Sr2Mn2P2NH [Cmcm, orthorhombic] was studied in r²SCAN, where its largest atomic moment equals 3.82 μB, its magnetisation equals 0.00 T and its lead of parallel spins over the best other order equals -408 meV per magnetic atom.

Fe2PdSb6 [Pnnm, orthorhombic] was studied in r2SCAN+rVV10, where its magnetic moment equals 0.00 μB per atom.

Within HSE, Na2Mg6(CO3)7 [P-3, trigonal] is found to have a computed least direct gap of 7.16 eV, a density of 2.93 g/cm³ and an energy above competing phases of 11 meV/atom.

Within G0W0 from r2SCAN, before the exciton, K2Ba3Pd4O8 [Pm, monoclinic] is found to have a computed band gap by G0W0, before the exciton of 3.45 eV.

Na3Li2Fe3Zr2Ti2O15 [P321, trigonal] was studied in r²SCAN, where its gain of the lowest order found, collinear or not, over the try's own equals 15.9 meV per magnetic atom, its gain of a non-collinear order with the crystal held equals 25.6 meV per magnetic atom, its angle between the nearest spins that lie on no one line equals 120 °, its gain of a non-collinear order over the lowest collinear one equals 15.7 meV per magnetic atom, its gain of a non-coplanar order over the lowest flat or collinear one equals 0.0 meV per magnetic atom and its lead of the lowest order, collinear or not, over parallel spins equals 363 meV per magnetic atom.

Within r2SCAN+rVV10, Cu4AgZn4Ga [P4/m] is found to have a bulk modulus of 132 GPa.

Within r2SCAN+U, ZnV4O9 [P4/n, tetragonal] is found to have a magnetic moment of 0.00 μB per atom.

PdAs2S4 [P-3m1, trigonal] was studied in r2SCAN+rVV10, where its density equals 4.87 g/cm³, its energy above competing phases equals 200 meV/atom, its cohesive energy equals 3.33 eV/atom and its states at Fermi level equals 0.38 per eV per atom.